First-principles data

## BaSnGe₂ [Cmcm, No. 63], (001) surface plane, film 7.8 angstroms in thickness
r2SCAN meta-GGA results
surface energy σ: 0.50 J/m²